Computed values

NaCl-type GaN with Si on 6.25% of cation sites, compensated by 2.08% cation-site vacancies, 0 GPa, Ga44Si3N48 quasirandom supercell, single configuration by PBEsol (remark: the same calculation in r2SCAN+rVV10 missed its lab check) => relative energy (wurtzite phase = 0) 791.7 meV per formula unit
ZB GaN containing 25% erbium (cation basis), 0 GPa, Ga36Er12N48 quasirandom supercell, single configuration by HSE06 on r2SCAN+rVV10 geometries (remark: not checked against measurements) => relative energy (wurtzite phase = 0) 77.8 meV per formula unit
indium-doped Al0.83Sc0.17N, hexagonal BN-like polymorph with planarity enforced, 4.17% cation-site doping, 0 GPa, Al38Sc8In2N48 quasirandom supercell, single configuration by LDA (remark: not checked against measurements) => relative energy (wurtzite phase = 0) 132.5 meV per formula unit
ZB AlN containing 16.7% boron (cation basis), 0 GPa, Al40B8N48 quasirandom supercell, single configuration by PBEsol (remark: not checked against measurements) => relative energy (wurtzite phase = 0) 26.8 meV per formula unit
ZB GaN containing 4.17% erbium (cation basis), 0 GPa, Ga46Er2N48 quasirandom supercell, single configuration by HSE06 on r2SCAN+rVV10 geometries (remark: not checked against measurements) => relative energy (wurtzite phase = 0) 24.9 meV per formula unit
zinc blende GaN with Ca on 4.17% of the cation sites and Ti on 4.17% of the cation sites, stress-free, one quasi-random Ga44Ca2Ti2N48 cell by r2SCAN (remark: not checked against measurements) => relative energy (wurtzite phase = 0) 31.8 meV per formula unit
zinc blende GaN with Zn on 8.33% of the cation sites and O on 8.33% of the anion sites, stress-free, one quasi-random Ga44Zn4N44O4 cell by LDA (remark: not checked against measurements) => relative energy (wurtzite phase = 0) 5.1 meV per formula unit
zinc blende GaN co-doped with 4.17% Zn and 4.17% Zr on the cation sites, 0 GPa, Ga44Zn2Zr2N48 quasirandom supercell, single configuration by PBEsol (remark: not checked against measurements) => relative energy (wurtzite phase = 0) 22.5 meV per formula unit
layered h-Al0.67Sc0.33N (constrained flat) doped with 4.17 cat.% Ti and with C on 4.17% of the anion sites, 0 GPa, Al30Sc16Ti2C2N46 quasirandom supercell, single configuration by LDA (remark: not checked against measurements) => relative energy (wurtzite phase = 0) 24.6 meV per formula unit
zinc blende AlN with B on 16.7% of the cation sites and Y on 16.7% of the cation sites, stress-free, one quasi-random Al32B8Y8N48 cell by HSE06 on r2SCAN+rVV10 geometries (remark: not checked against measurements) => relative energy (wurtzite phase = 0) 68.8 meV per formula unit
rock salt Zn0.67Mg0.33O with uncompensated vacancies on 6.25% of the O sites, 0 GPa, Zn32Mg16O45 quasirandom supercell, single configuration by HSE06 on r2SCAN+rVV10 geometries (remark: the same calculation in r2SCAN+rVV10 missed its lab check) => relative energy (wurtzite phase = 0) 134.5 meV per formula unit
zinc blende ZnO with Be on 50% of the cation sites, stress-free, one quasi-random Zn24Be24O48 cell by PBEsol (remark: not checked against measurements) => relative energy (wurtzite phase = 0) -16.1 meV per formula unit
Lu-substituted Al0.83Sc0.17N in the rocksalt structure (Lu cation-site fraction 8.33%), 0 GPa, Al36Sc8Lu4N48 quasirandom supercell, single configuration by r2SCAN+rVV10 (remark: this method missed its lab check) => relative energy (wurtzite phase = 0) 204.8 meV per formula unit
yttrium-doped Al0.75Sc0.25N, hexagonal BN-like polymorph with planarity enforced, 12.5% cation-site doping, 0 GPa, Al30Sc12Y6N48 quasirandom supercell, single configuration by r2SCAN (remark: not checked against measurements) => relative energy (wurtzite phase = 0) 124.6 meV per formula unit
yttrium-doped Al0.67Sc0.33N, hexagonal BN-like polymorph with planarity enforced, 2.08% cation-site doping, 0 GPa, Al31Sc16YN48 quasirandom supercell, single configuration by PBEsol (remark: not checked against measurements) => relative energy (wurtzite phase = 0) 43.6 meV per formula unit
zinc blende Al0.67Sc0.33N doped with Ge on 12.5% of cation sites, charge-compensated by cation vacancies on 4.17% of cation sites, 0 GPa, Al24Sc16Ge6N48 quasirandom supercell, single configuration by r2SCAN+rVV10 (remark: not checked against measurements) => relative energy (wurtzite phase = 0) 99.4 meV per formula unit
vacancy-compensated Ge-doped GaN in the layered hexagonal phase, kept flat, with 6.25% Ge and 2.08% vacancies per cation site, 0 GPa, Ga44Ge3N48 quasirandom supercell, single configuration by r2SCAN+rVV10 (remark: not checked against measurements) => relative energy (wurtzite phase = 0) 451.7 meV per formula unit
(Li, V)-codoped AlN in the rocksalt structure (4.17% and 4.17% of cation sites, respectively), 0 GPa, Al44Li2V2N48 quasirandom supercell, single configuration by r2SCAN (remark: the same calculation in r2SCAN+rVV10 missed its lab check) => relative energy (wurtzite phase = 0) 287.1 meV per formula unit
zinc blende ZnO co-doped with 4.17% Li and 4.17% In on the cation sites, 0 GPa, Zn44Li2In2O48 quasirandom supercell, single configuration by LDA (remark: not checked against measurements) => relative energy (wurtzite phase = 0) 23.2 meV per formula unit
ZB AlN containing 41.7% scandium (cation basis), 0 GPa, Al28Sc20N48 quasirandom supercell, single configuration by r2SCAN+rVV10 (remark: not checked against measurements) => relative energy (wurtzite phase = 0) 42.3 meV per formula unit
rock salt Al0.75Sc0.25N with Y on 16.7% of the cation sites, stress-free, one quasi-random Al28Sc12Y8N48 cell by r2SCAN (remark: the same calculation in r2SCAN+rVV10 missed its lab check) => relative energy (wurtzite phase = 0) 190.5 meV per formula unit
La-substituted Al0.83Sc0.17N in the rocksalt structure (La cation-site fraction 8.33%), 0 GPa, Al36Sc8La4N48 quasirandom supercell, single configuration by PBEsol (remark: the same calculation in r2SCAN+rVV10 missed its lab check) => relative energy (wurtzite phase = 0) 237.3 meV per formula unit
rock salt Al0.67Sc0.33N with In on 16.7% of the cation sites, stress-free, one quasi-random Al24Sc16In8N48 cell by LDA (remark: the same calculation in r2SCAN+rVV10 missed its lab check) => relative energy (wurtzite phase = 0) 93.2 meV per formula unit
AlN with dual cation substitution by Mg (33.3%) and V (16.7%) in the layered-hexagonal (h-BN-type) phase, layers held planar, 0 GPa, Al24Mg16V8N48 quasirandom supercell, single configuration by PBEsol (remark: not checked against measurements) => relative energy (wurtzite phase = 0) 11.4 meV per formula unit
layered-hexagonal Al0.75Sc0.25N (constrained flat) with O at a 12.5% anion-site fraction and cation vacancies at a 4.17% cation-site fraction for charge balance, 0 GPa, Al34Sc12N42O6 quasirandom supercell, single configuration by r2SCAN (remark: not checked against measurements) => relative energy (wurtzite phase = 0) 124.0 meV per formula unit
Sc-substituted GaN in the rocksalt structure (Sc cation-site fraction 25%), 0 GPa, Ga36Sc12N48 quasirandom supercell, single configuration by HSE06 on r2SCAN+rVV10 geometries (remark: the same calculation in r2SCAN+rVV10 missed its lab check) => relative energy (wurtzite phase = 0) 536.8 meV per formula unit
zinc blende GaN with Zn on 16.7% of the cation sites and Hf on 16.7% of the cation sites, stress-free, one quasi-random Ga32Zn8Hf8N48 cell by LDA (remark: not checked against measurements) => relative energy (wurtzite phase = 0) 5.8 meV per formula unit
Y-substituted AlN in the rocksalt structure (Y cation-site fraction 8.33%), 0 GPa, Al44Y4N48 quasirandom supercell, single configuration by HSE06 on r2SCAN+rVV10 geometries (remark: the same calculation in r2SCAN+rVV10 missed its lab check) => relative energy (wurtzite phase = 0) 358.1 meV per formula unit
zinc blende AlN with Ca on 12.5% of the cation sites and Si on 12.5% of the cation sites, stress-free, one quasi-random Al36Ca6Si6N48 cell by r2SCAN+rVV10 (remark: not checked against measurements) => relative energy (wurtzite phase = 0) 28.4 meV per formula unit
zinc blende GaN co-doped with 4.17% Ca and 4.17% Si on the cation sites, 0 GPa, Ga44Ca2Si2N48 quasirandom supercell, single configuration by PBEsol (remark: not checked against measurements) => relative energy (wurtzite phase = 0) 25.3 meV per formula unit
lanthanum-doped Al0.83Sc0.17N, hexagonal BN-like polymorph with planarity enforced, 2.08% cation-site doping, 0 GPa, Al39Sc8LaN48 quasirandom supercell, single configuration by LDA (remark: not checked against measurements) => relative energy (wurtzite phase = 0) 123.8 meV per formula unit
layered hexagonal (held flat) Ga0.75Sc0.25N with La on 2.08% of the cation sites, stress-free, one quasi-random Ga35Sc12LaN48 cell by LDA (remark: not checked against measurements) => relative energy (wurtzite phase = 0) 252.5 meV per formula unit